First-principles data

Ba4SrZr5O15 (#65), ε_biax = +1.5% in the (001) plane | PBE | strain energy per atom: 6.630 meV/atom | avg. in-plane stress (+ = tension): 4.581 GPa
Y2ScAlN4 (#166), ε_biax = +1% in the (10-10) plane | LDA | strain energy per atom: 2.816 meV/atom | avg. in-plane stress (+ = tension): 3.781 GPa
W2MoSi6 (#21), ε_biax = +2% in the (001) plane | CHGNet 0.3.0 (machine-learned potential) | strain energy per atom: 4.414 meV/atom | avg. in-plane stress (+ = tension): 2.765 GPa
PdSeS (#29), ε_biax = +1% in the (001) plane | rev-vdW-DF2 | strain energy per atom: 1.677 meV/atom | avg. in-plane stress (+ = tension): 1.226 GPa
CdHgS2 (#160), uniaxially strained by +1% along [11-20] | r²SCAN+D4 | strain energy per atom: 0.347 meV/atom | σ (uniaxial, tension positive): 0.437 GPa
GeHfO4 (#65), uniaxial ε_[001] = -2.4%, ε⊥ = 0 | PBE | strain energy per atom: 9.863 meV/atom | σ (uniaxial, tension positive): -11.55 GPa
fluorite calcium fluoride, ε_biax = -2.4% in the (001) plane | rev-vdW-DF2 | strain energy per atom: 8.959 meV/atom | avg. in-plane stress (+ = tension): -4.644 GPa
Fe3Pt4Ni5 (#38), ε_biax = +3% in the (010) plane | PET-OMat-S (machine-learned potential) | strain energy per atom: 23.83 meV/atom | avg. in-plane stress (+ = tension): 9.623 GPa
K6ZnSe4 (#186), ε_biax = +1.5% in the (0001) plane | PET-OMat-S (machine-learned potential) | strain energy per atom: 1.594 meV/atom | avg. in-plane stress (+ = tension): 0.500 GPa
CdZn2Te3 (#20), +2.25% biaxial strain in (100), no Poisson relaxation | bond-order (force field) | strain energy per atom: 9.144 meV/atom | avg. in-plane stress (+ = tension): 2.094 GPa
Ba2HfZrO6 (#225), ε_biax = -2% in the (001) plane | PBEsol | strain energy per atom: 15.07 meV/atom | avg. in-plane stress (+ = tension): -8.418 GPa
high quartz (silicon dioxide), uniaxially strained by +1.5% along [1-100] | r²SCAN+D3(BJ) | strain energy per atom: 1.149 meV/atom | σ (uniaxial, tension positive): 2.027 GPa
SbSI (Pnma), -1% biaxial strain in the (001) plane | MACE-MPA-0+D3(BJ) (machine-learned potential) | strain energy per atom: 0.813 meV/atom | avg. in-plane stress (+ = tension): -0.441 GPa
Ti2SiGe (#47), ε_biax = +1% in the (001) plane | PBE (remark: doubtful) | strain energy per atom: 1.960 meV/atom
PZT 50/50 (Pb2ZrTiO6) (#99), ε_biax = -2% in the (001) plane | SevenNet-l3i5+D3(BJ) (machine-learned potential) | strain energy per atom: 4.769 meV/atom | avg. in-plane stress (+ = tension): -2.530 GPa
orthorhombic La2TiO5, +2% biaxial strain in (010), no Poisson relaxation | r²SCAN | strain energy per atom: 8.943 meV/atom | avg. in-plane stress (+ = tension): 4.729 GPa